Task: estimate the r2SCAN result for Hf3Se (space group Cmcm, No. 63).
Answer: volume-normalized absorption cross section of a small nanosphere in water (400–700 nm) 13 μm²/μm³ and volume-normalized absorption cross section of a small nanosphere in water (700–1350 nm) 4.3 μm²/μm³